Computed values

| Formula | Theory | Remark | Harmonic free energy of adsorption at 10 Pa (200 °C) [eV] | Harmonic free energy of adsorption at 10 Pa (300 °C) [eV] | Harmonic free energy of adsorption at 10 Pa (400 °C) [eV] |
|---|---|---|---|---|---|
| Al(C₂H₅)Br₂(ads) on Al₃Ti(110) with Al termination | RPBE//rev-vdW-DF2 | the same calculation in rev-vdW-DF2 missed its lab check on binding energies; some starts fell apart, so it may be short-lived | 0.46 | 0.74 | 1.01 |
| cyclo-C(CHCH₃)CHCHCHCH adsorbed on Ru(0001) | rev-vdW-DF2 | this method missed its lab check on binding energies | -2.33 | -2.03 | -1.73 |
| CH₃CHCH₂/Ir(211) adsorption system | RPBE//rev-vdW-DF2 | the same calculation in rev-vdW-DF2 missed its lab check on binding energies | 0.19 | 0.46 | 0.72 |
| cyclo-CH₂CH₂CH₂CH₂CH₂ adsorbed on Mo(110) | optB88-vdW//rev-vdW-DF2 | the same calculation in rev-vdW-DF2 missed its lab check on binding energies | 0.50 | 0.74 | 0.97 |
| ZrI3 adsorbed on Si-terminated ZrSi2(021) (axes c < a < b) | rev-vdW-DF2 | this method missed its lab check on binding energies | -2.61 | -2.32 | -2.03 |
| AlCl on Al-terminated θ-CuAl₂(001) | rev-vdW-DF2 | this method missed its lab check on binding energies | -0.50 | -0.27 | -0.03 |
| CH₃CH(CH₃)NH₂* on Ni/Si-terminated NiSi(111) | rev-vdW-DF2 | this method missed its lab check on binding energies | -0.25 | 0.01 | 0.26 |
| cyclo-C(CH₂CH₃)CH₂CH₂CH₂CH adsorbed on Ni(111) | r2SCAN+rVV10//rev-vdW-DF2 | the same calculation in rev-vdW-DF2 missed its lab check on binding energies | -0.02 | 0.27 | 0.55 |